crystal & symmetry & theory & average interlayer spacing [Å] \\
\hline
PtSe2Br2 & C2/m, No. 12 & HSE06+D3 & 7.198 \\